Within transition-state theory on r2SCAN+rVV10 (no better than guessing on published processes), the initial uptake of TaCl5 after the inhibitor aniline (100 Pa; a layer with a one-molecule gap in each cell wherever it stays) on bare Cu(111) versus methylated amorphous SiO2 (a model of SiOCH), with 2.8 Si-CH3 and 1.4 OH per nm² (precursor at 10 Pa) (remark: this method missed its lab check on sticking probabilities; first steps on ideal surfaces, not a film's selectivity; one patch of a glass that a learned potential made; the limits are for a further step that takes 1 s or no time; the slab may have a lower form; this approach missed its lab check on selectivity; uptake on SiOCH is rough) is found to have a lower limit of log10 of the uptake-rate ratio Cu(111)/SiOCH at 250 °C of -28.2, a lower limit of log10 of the uptake-rate ratio Cu(111)/SiOCH at 400 °C of -0.2, a lower limit of log10 of the uptake-rate ratio Cu(111)/SiOCH at 550 °C of -2.3, an upper limit of log10(R_Cu(111)/R_SiOCH) for uptake at 250 °C of -16.4, an upper limit of log10(R_Cu(111)/R_SiOCH) for uptake at 400 °C of 2.0 and an upper limit of log10(R_Cu(111)/R_SiOCH) for uptake at 550 °C of 2.5.